Simulation summary

At the r2SCAN+rVV10 level, Sr-doped tetragonal (P42/nmc) ZrO2 with Sr on 3.12% of cation sites and compensating vacancies on 1.56% of O sites (clamped to the polar phase's (001) plane at -2% biaxial strain, in its own lowest orientation, one quasi-random Zr31SrO63 cell) (remark: not checked against measurements) shows a mean optical permittivity of 5.04.